| Formula | Space group | Functional | Formation energy [eV per atom] |
|---|---|---|---|
| LuTiNbO6 | P3 | r²SCAN | -3.35 |
| KLiO | Cmce | r2SCAN+U | -1.61 |